Calculated properties

With r2SCAN, we obtain for an O atom (bonded to 1 In, 1 Ga and 1 Zn; 3.08 Å from the defect) at an O vacancy (charge +2; the missing O was bonded to 2 In, 1 Ga and 1 Zn; nearest metals In at 2.1 Å, Ga at 2.4 Å, In at 2.7 Å, Zn at 2.7 Å and In at 3.5 Å) in amorphous In-Ga-Zn-O (In:Ga:Zn = 2:1:1) (remark: such values missed their lab check; a learned potential made the glass) a NQCC C_Q for ¹⁷O of 5.02 MHz and an electric-field-gradient (EFG) asymmetry η of 0.10.
Calculations on the aqueous cleavage of the Si-N bond of Si(SiH3)2(NH2)-NHSiH3 (a cluster model of silicon-rich nitride) by HF2⁻ (3 further explicit waters, etchant at 1 mol/L, associative path) with ωB97M-V/SMD//B3LYP-D4 (remark: this method missed its lab check; the change with temperature is unreliable; probably overstates the barrier, as another protonated group would leave first; ωB97M-V's Si-N barriers are far below those from measured etch rates) yield an activation free energy at 80 °C (largest rise from the reactants or any earlier minimum) of 49.1 kJ/mol and a decadic logarithm of the Eyring–Polanyi rate per bond in s⁻¹ at 80 °C with etchant at 1 mol dm⁻³ of 5.6.
With BEEF-vdW on rev-vdW-DF2 geometries, we obtain for an ordered monolayer of the silanetriol C8H20O3Si (O-H* + R-Si(OH)3 → O-Si(OH)2R* + H2O, R = octyl) on α-Al2O3(1-102), hydroxylated with 4.1 singly coordinated (terminal) OH and 4.1 bridging OH per nm² (4.11 molecules per square nanometre, with 1 in the computational cell) (remark: not checked against measurements; the silanes aren't cross-linked; protons moved, so the layer isn't quite the equation's product) an energy change per molecule on reaction of the gas with the uncoated surface (negative if energy is released) of -1.75 eV.
With r2SCAN ΔSCF on r2SCAN+rVV10 geometries, we obtain for an O atom (in C4H12NOSi; bonded to H and Si; accepting an H bond from O, donating an H bond to O) of the adsorbed product of the step O-SiH2(NHtBu)* + OH → O-SiH(NHtBu)(OH)* + H (earlier: SiH2(NHtBu)2 binds at O-H and loses NHtBu as tBuNH2) on (101) face of alpha-cristobalite SiO2 carrying 4.9 hydroxyls per square nanometre as single silanols (surface concentration Γ = 0.61 nm⁻²) (remark: not checked against measurements; the product may have lower forms) an O 1s XPS peak shift in binding energy, referenced to O with 2 bonded H neighbours in H2O vapour of -1.88 eV, an O 1s binding-energy shift excluding final-state relaxation, relative to O coordinated to 2 H in gaseous H2O of 0.37 eV and a core-hole screening part of the O 1s CLS relative to O coordinated to 2 H in an isolated H2O molecule of -2.25 eV.
Calculations on substitutional copper in diamond-cubic germanium (at the measured lattice, charge -1, spin 1, about C3v symmetry, nucleus: Ge with 4 Ge at 2.45 to 2.46 Å, 6.15 Å from the atom with the most spin, mean of 6 alike) with DD-PBE0 on HSE06 geometries (remark: the ground state is unsure; probably depends on the cell's size; sensitive to the k-mesh) yield a spin density integrated over the atom's Voronoi cell of 0.031 electrons.
Calculations on an O atom (neighbours Ga at 1.85 Å (which has 3 O), Zn at 2.01 Å (4 O), In at 2.33 Å (5 O), In at 2.46 Å (6 O); 2.61 Å from the defect) at an O vacancy holding one H (charge -1; as H on metal; the missing O was bonded to 1 Ga and 3 Zn; nearest metals Ga at 1.8 Å, Zn at 1.9 Å, Zn at 2.5 Å, Zn at 2.9 Å and Zn at 3.3 Å) in amorphous In-Ga-Zn-O (In:Ga:Zn = 2:1:3) with r2SCAN ΔSCF (remark: not checked against measurements; a learned potential made the glass; it may ionize in a larger cell; metals trap two of the electrons, and in HSE06 such forms are almost never as stable as charge +1; without the cell's charged background, about 0.2 eV higher per unit of positive charge) yield an O 1s core-level shift (CLS) from the mean O binding energy in the pristine film of 0.24 eV.
Calculations on a shorted FeCAP made of (111)-oriented Pca21 ZrO2 and Ru(0001) electrodes (6 cation planes thick, hcp Ru strained to fit the film, abrupt single-domain model, polarization counted from cubic fluorite, with 1/2 O added and 1/2 H added for each outermost cation at its top interface, polarized away from the top interface) with PBEsol with a finer k-mesh on r2SCAN+rVV10 geometries (remark: the same calculation in HSE06 missed its lab check) yield an electron barrier height for polarization directed away from the interface of 1.67 eV, a Schottky barrier for electrons ΦBn (P toward the contact) of 1.62 eV, a hole injection barrier at the electrode from which the polarization points away of 2.15 eV and a Φp (P pointing toward the interface) of 2.20 eV.
Calculations on decohesion between adjacent (111) planes in SrO (strontium oxide) [Fm-3m, No. 225] (complementary Sr- and O-terminated surfaces, initial interplanar distance 1.49 Å at the cleavage plane) with r2SCAN yield a bonds cut per unit area of the cleavage plane of 26.0 per nm² and a longitudinal elastic constant normal to the plane of 168 GPa.
Calculations on substitutional fluorine on the sulfur sublattice of an unsupported 2H-MoS2 monolayer at 4% tensile biaxial strain with HSE06 (remark: a lower bound, as the guest's own compounds aren't counted; not checked against measurements) yield an E_form of the neutral defect, Mo-rich, F reference: F2 gas of -1.71 eV and an E_form of the neutral defect, S-rich, F reference: F2 gas of -0.33 eV.
Calculations on interstitial phosphorus in Pd (palladium) [Fm-3m, No. 225] (p(P2) = 1 bar, compound formation neglected) with r2SCAN+rVV10 on rescaled r2SCAN geometries (remark: not checked against measurements; run without spin, though r2SCAN would give the crystal moments; beyond the dilute limit, so only a formal value) yield a log10 of the equilibrium concentration of dissolved P in atoms per host atom at 100 °C of 25.9, a log10 of the equilibrium concentration of dissolved P in atoms per host atom at 400 °C of 12.1 and a log10 of the equilibrium concentration of dissolved P in atoms per host atom at 800 °C of 5.8.
With HISS, we obtain for an O vacancy with added NH near the interface of amorphous HfO2 on amorphous SiO2 (at a depth of 1.2 Å in amorphous HfO2 from interface 1) (remark: one site in one model; its depth differs with its charge; not checked against measurements) a binding energy with respect to a gas-phase NH radical, positive when bound, with charge q = +1 before and after of 4.22 eV.
With DD-r2SCAN, we obtain for a nitrogen dopant on an oxygen site in rutile tin dioxide (spin magnetic moments of 1 and 2 μB in charge states +4 and +3, respectively, metastable in charge state +4) (remark: it has rearranged away from the named sites; the same atoms are lower as another defect; one charge is never the lowest (negative U); an unsure charge correction; from an extrapolated curve; such values missed their lab check) a reorganisation energy λ for q = +4, starting at the q = +3 equilibrium geometry of 2.46 eV and a reorganisation energy λ for q = +3, starting at the q = +4 equilibrium geometry of 4.63 eV.
Calculations on the reaction Si-O + HBr → Si-Br + H-O of one molecule with one Si-O bond in amorphous Hf2Si2O5N2 (at one 1.61 Å bond picked for a low transition state, with the attacked Si bonded to 3 O and 1 N, and the leaving O to 2 Si at an angle of 176° to the bond) with r2SCAN+rVV10 (remark: a learned potential made the glass; the attacked bond doesn't fully break) yield a calculated band gap Eg at Γ for the transition structure of 3.25 eV and a calculated Eg (supercell, Γ, product state) of 3.28 eV.
With HSE06 on r2SCAN geometries, we obtain for a Ga atom (neighbours O at 1.86, 1.90, 1.91 and 2.17 Å; nearest metal Zn at 2.82 Å; 1.83 Å from the defect) at an O vacancy with one H 2.4 Å away (charge 0; as H on metal; the missing O was bonded to 1 Ga and 2 Zn; the metals nearest to the vacant site are Zn at 1.6 Å, Ga at 1.8 Å, Ga at 2.7 Å, Zn at 2.9 Å and Zn at 3.4 Å) in amorphous In-Ga-Zn oxide (In:Ga:Zn = 1:3:6) (remark: not checked against measurements; a learned potential made the glass; this method's Ga and In couplings were 30 to 70% too small in two measured radicals; the isotropic part lacks core polarization; this form is never the stable one in HSE06) an isotropic hyperfine coupling a_iso of gallium-69 of 1101 MHz, a principal value of A(⁶⁹Ga) with the smallest magnitude of 1060 MHz, a principal ⁶⁹Ga hyperfine coupling constant of intermediate magnitude of 1062 MHz and a gallium-69 principal hyperfine parameter A of largest magnitude of 1182 MHz.
Calculations on wurtzite ZnS with 25% Mg on the cation sublattice (no applied stress, one SQS realization with cell contents Zn36Mg12S48) with r2SCAN+rVV10 yield a V/N_cation of 40.26 Å3, an axial ratio c/a of 1.634 and a ū (cell-averaged internal parameter) of 0.3753.
With harmonic transition-state theory on r2SCAN+rVV10//rev-vdW-DF2, we obtain for CH2C* dissociation to CHC* + H* on the (110) face of Al-terminated D0₂₃ (ZrAl3-type) ZrAl3 (remark: the same calculation in rev-vdW-DF2 missed its lab check on barriers) a 200 °C forward rate constant, log10(k/s⁻¹) of 1.2, a 300 °C forward rate constant, log10(k/s⁻¹) of 3.3, a 400 °C forward rate constant, log10(k/s⁻¹) of 4.8 and a log10 kb (s⁻¹ per site, unit coverages) at 300 °C of 7.1.
With rev-vdW-DF2, we obtain for the band of the antisymmetric C-H stretch of CH3 bonded to three Mo (one mode per cell) at the reacting site after the step OMe* → O* + CH3* (earlier: OMe is adsorbed alone) on bare Mo(110) (1.1 nm² cell) (remark: such values missed their lab check in r2SCAN+rVV10; the product may have lower forms) a harmonic frequency of 2627 1/cm.
With LAK on r2SCAN+rVV10 geometries, we obtain for Zn-doped γ-InSe (space group R3m), 6.25% Zn on the In sublattice, 1.1×10²¹ cm⁻³ (bulk, supercell with neutral dopants, site next to 3 Se and 1 In in the lower (−z) half-layer, fixed undoped r2SCAN+rVV10 lattice, Wyckoff site symmetry 3m, spin-orbit coupling omitted) (remark: not checked against measurements; another form is close in energy, and other methods may prefer it) an EV − EF (undoped host with the same number of holes in jellium) of 0.461 eV.
With r2SCAN, we obtain for Zn2SnO4 (P4122) with Cl replacing 6.25% of the O atoms, i.e. 3.1×10²¹ Cl atoms per cm³ (periodic array of neutral dopants, site beside 3 Zn and 1 Sn, at the undoped r2SCAN lattice, no spin-orbit coupling) (remark: not checked against measurements) a valence band edge shift due to doping (lowest split component) of -0.242 eV, a spectral weight w of the lowest-lying state split from the VB edge of 15 %, an Ev(doped) − Ev(undoped) for the second-lowest sublevel of the split edge of -0.164 eV, a spectral weight carried by the second-lowest component of the split valence band maximum of 8 %, a ΔE on doping of the third-lowest level into which the VB edge splits of -0.105 eV and a spectral weight of level 3 (third-lowest in energy) of the split valence band edge of 28 %.
With LC-ωPBE-D3(BJ)/SMD//B3LYP-D4 with no outer waters, we obtain for the aqueous reaction [VO(H2O)5]2+ + C2H4O7P24- ⇄ [VO(C2H5O7P2)(OH)(H2O)2]2- + 2 H2O (ligand, in any protonation state: 1-hydroxyethane-1,1-diphosphonate) (remark: the same calculation in ωB97M-V/SMD missed its lab check; the method's mean absolute error on like measurements is 10.4 log units) a log10 of the stability constant at 25 °C of 43.2.
Calculations on a silicon dopant on a tantalum site in TaN (tantalum nitride) [P-62m, No. 189] (most favorable crystallographically distinct site, rich conditions limited only by the pure elements or spontaneous vacancies, no other intermetallics or compounds included) with optB86b-vdW on r2SCAN geometries (remark: not checked against measurements; may not be converged with the cell's size) yield a heat of solution of bulk silicon at the Ta-rich limit of 2.65 eV and a heat of solution of bulk silicon at the N-rich limit of -0.03 eV.
With r2SCAN molecular dynamics, we obtain for a recoiling N atom in BN (hexagonal BN structure, bonded to 3 B, 192-atom cell at 0 K, at r2SCAN+rVV10's lattice, kicked along [1 -0.27 -0.73 -0.74], 64° from pointing at a bonded neighbour, on a line that passes 0.7 Å from the B atom 4.0 Å ahead, one trajectory after a recoil of 29.7 eV) a PE at 2.78 fs, referenced to the perfect lattice of 2.95 eV, a PE at 3.91 fs, referenced to the perfect lattice of 4.68 eV, a PE at 5.08 fs, referenced to the perfect lattice of 6.40 eV, a PE at 8.18 fs, referenced to the perfect lattice of 10.84 eV, a PE at 11.67 fs, referenced to the perfect lattice of 13.95 eV and a PE at 17.34 fs, referenced to the perfect lattice of 18.00 eV.
Calculations on CaAu2 [Imma, No. 74] with r2SCAN (remark: not checked against measurements) yield a ballistic conductance per unit area across the (111) plane of 0.505 ×10¹⁵ S/m² and a ⟨G/A⟩ in the ballistic limit, averaged over all plane normals of 0.476 ×10¹⁵ S/m².
Calculations on the band of the wag of NH2 bonded to Hf and Si (one mode per cell) at the reacting site before the step N-Hf(NH2)(NMe2)2* + NH3 → N-Hf(NH2)2(NMe2)* + HNMe2 (earlier: Hf(NMe2)4 binds at N-H and loses NMe2 as HNMe2, then NH3 replaces the grafted group's NMe2 with NH2, releasing HNMe2) on (0001)-oriented β-Si3N4 with 6.0 NH2 and 6.0 NH surface species per nm² (slab model with a cell area of 1.5 nm²) with rev-vdW-DF2 (remark: not checked against measurements) yield a surface-normal component of the infrared intensity per cell of 31 km/mol.